First-principles data

We ran r2SCAN+D3(BJ)+SOC on the ε-Ag3Sn(100) surface (film thickness 4.9 Å) (remark: doubtful: it includes the strain energy of another functional's geometry) and found that its specific surface energy is 1.00 J/m^2. We ran r2SCAN meta-GGA on the CoNiSi4(100) surface (Pmmn, orthorhombic) (film thickness 7.5 Å) (remark: doubtful: it includes the strain energy of another functional's geometry) and found that its specific surface energy is 1.72 J/m^2.